Calculated properties

Compound & System & Method & Remark & Result \\
\hline
hafnon (HfSiO4) & aluminum-on-silicon substitution neighboring a titanium-on-hafnium substitution, +2 charge state, S = 3/2, symmetry close to C1 & PBEsol on HSE06 geometries & - & total spin population on the Al atoms 0.00 electrons; total spin population on the Hf atoms -0.04 electrons; total spin population on the O atoms 3.08 electrons; total spin population on the Si atoms -0.01 electrons; total spin population on the Ti atoms -0.03 electrons \\
SiI2CH3* → SiICH3* + I* on the Sc/Si-terminated ScSi(010) surface (lattice constants c < a < b) & - & rev-vdW-DF2 & further bonds break past the saddle & d(Si–I) at the transition state for the bond being cleaved 3.02 angstrom; TS imaginary mode frequency with a frozen slab (absolute value) 36 cm^-1; net charge on the adsorbate at the saddle point (Bader partitioning) -1.12 e; ZPVE correction to the forward barrier height -0.01 eV \\
hexagonal BN & beryllium-on-boron substitution neighboring a silicon-on-boron substitution, at the measured lattice, charge -1, spin 1/2, about C1 symmetry, nucleus: Si with 3 N at 1.66 to 1.70 Å, part of the defect and with the most spin & DD-PBE0 on HSE06 geometries & this charge is never the stable one & spin density integrated over the atom's Voronoi cell 0.566 electrons \\
unfunctionalized RuAl(110) & ordered monolayer of the phosphonic acid C12H11O3P (R-PO(OH)2 → RPO3H* + ½ H2, R = biphenyl-4-yl), 3.19 molecules per square nanometre, with 2 in the computational cell & BEEF-vdW on rev-vdW-DF2 geometries & not checked against measurements; r2SCAN+rVV10's magnetism here may be an artefact & energy of reaction per attached molecule starting from the unfunctionalised substrate and the gas (negative if downhill) -2.05 eV; φ (uncoated substrate) 4.91 eV \\
short-circuited TiN(111)/Hf0.5Zr0.5O2(001)/TiN(111) capacitor with a polar Pca2_1 film and Ti-terminated electrodes & 8 cation planes thick, ordered alloy, rock-salt TiN strained to fit the film, abrupt single-domain model, polarization counted from cubic fluorite, with 1 O removed for each outermost cation at its top interface, polarized away from the top interface & PBEsol with a finer k-mesh on r²SCAN+rVV10 geometries & the same calculation in HSE06 missed its lab check; the film became distorted at an interface & n-type Schottky barrier with polarisation pointing towards the interface 0.35 eV \\
unsupported 7-cation-layer HfO2 (100) slab cleaved from the antipolar Pbca phase & indexed with a = 10.0 Å, b = 5.2 Å, c = 5.0 Å, no adsorbates & r²SCAN+rVV10 & this method missed its lab check & percentage change from bulk in the separation of cation layers 1 and 2 (labelled from the surface whose vacuum level is higher) -1.9 %; percentage change from bulk in the separation of cation layers 2 and 3 (labelled from the surface whose vacuum level is higher) 12.6 %; percentage change from bulk in the separation of cation layers 3 and 4 (labelled from the surface whose vacuum level is higher) -0.4 %; percentage change from bulk in the separation of cation layers 4 and 5 (labelled from the surface whose vacuum level is higher) 0.1 %; percentage change from bulk in the separation of cation layers 5 and 6 (labelled from the surface whose vacuum level is higher) 0.2 %; percentage change from bulk in the separation of cation layers 6 and 7 (labelled from the surface whose vacuum level is higher) -2.2 % \\
amorphous In-Zn-O with In:Zn = 2:1 & O atom (bonded to 3 In and 1 Zn at 1.92 to 2.64 Å), defect-free quenched configuration #3 & HSE06 on r²SCAN geometries & such values missed their lab check; a learned potential made the glass & nuclear quadrupole coupling constant C_Q of ¹⁷O 2.73 MHz \\
hydroxylated α-cristobalite SiO2(101) (single silanols, 4.9 OH/nm²) & band of the C-C stretch of CH2 bonded to two C (mixed with the bend of CH bonded to two C and Ir; rock of CH2 bonded to two C; the 3rd highest in wavenumber of 4 such; one mode per cell) at the reacting site after the step O-H* + Ir(EtCp)(cod) → O-Ir(cod)* + EtCpH (cod = 1,5-cyclooctadiene), in-plane cell area of 1.6 nm² & r²SCAN+rVV10 & such values missed their lab check in r2SCAN+rVV10; the product may have lower forms & harmonic wavenumber 889 cm^-1; harmonic frequency of the deuterated isotopologue (D replacing H) 751 cm^-1 \\